Calculated properties

[LAK on r2SCAN geometries] low-density amorphous structure of InGaZnO₄ at 5.53 grams per cubic centimetre, In atom (bonded to 6 O; 3.82 Å from the defect) at an O vacancy (charge +2; the missing O was bonded to 1 In, 1 Ga and 1 Zn; nearest metals Zn at 2.4 Å, In at 2.5 Å, Ga at 2.7 Å, Zn at 3.0 Å and In at 3.2 Å) (remark: such values missed their lab check, which had only other elements; a learned potential made the glass): quadrupole coupling C_Q of ¹¹⁵In = -177 MHz